Computed values

With r²SCAN+rVV10, we obtain for the reaction O-H* + TiCp(NMe2)3 → O-Ti(C5H5)(NMe2)2* + HNMe2 (first ligand exchange) on OH-terminated α-cristobalite SiO$_{2}$(101) with 4.9 OH nm⁻² as single silanols (cell area 1.63 nm²) (remark: the saddle covers only a later part of the step) a calculated E$_{LUMO}$ − E$_{HOMO}$ of the thin slab in the TS configuration (surface states counted) of 2.80 eV.